Calculated properties

CrFeB$_8$ [#10] (uniaxially strained by -3% along [100]) was studied in DFT-PBEsol (remark: doubtful), where its density of states within about 0.2 eV of the Fermi level equals 0.159 states/eV per atom. ordered In$_{0.75}$Ga$_{0.25}$P [#38] was studied in DFT-PBE (remark: without LO-TO splitting), where its top optical phonon equals 328 cm-1. TiSO5 [Pnma] (at 4.5 GPa) was studied in PBEsol0, where its calculated band gap equals 4.48 eV. perovskite cesium cadmium fluoride (shear strain of +2.4% between the [001] and [110] directions) was studied in DFT-PBE, where its calculated band gap equals 3.21 eV.